Be2Si3CN4 in P-4m2 | a calculation of effective masses (r2SCAN on HSE06's structure, without spin-orbit coupling) | electron density-of-states effective mass 0.91 m_e | hole density-of-states effective mass 4.85 m_e | ⟨mh*⟩ 0.89 m_e | minimum energy separation to the next conduction band for states near the CBM 0.00 eV | effective electron mass mn* in the direction of lowest mass 0.44 m_e | maximum directional electron effective mass 1.56 m_e
corrosive sublimate in P4_2/mnm, #136 | r2SCAN+rVV10 | electron density-of-states effective mass 0.38 m_e | hole density-of-states effective mass 3.07 m_e | minimum energy separation to the next conduction band for states near the CBM 1.54 eV | effective electron mass mn* in the direction of lowest mass 0.27 m_e | maximum directional electron effective mass 0.77 m_e | absolute CBM offset between spin channels 0.00 eV
GaBeSiN3 in P2_1, #4 | a calculation of effective masses (r2SCAN on HSE06's structure, without spin-orbit coupling) | electron density-of-states effective mass 0.38 m_e | hole density-of-states effective mass 3.04 m_e | ⟨mh*⟩ 1.33 m_e | minimum energy separation to the next conduction band for states near the CBM 1.15 eV | effective electron mass mn* in the direction of lowest mass 0.38 m_e | maximum directional electron effective mass 0.40 m_e
CdLi2Cl4 in Fd-3m, #227 | r2SCAN+rVV10 | electron density-of-states effective mass 0.44 m_e | hole density-of-states effective mass 9.68 m_e | minimum energy separation to the next conduction band for states near the CBM 0.57 eV | effective electron mass mn* in the direction of lowest mass 0.45 m_e | maximum directional electron effective mass 0.45 m_e | absolute CBM offset between spin channels 0.00 eV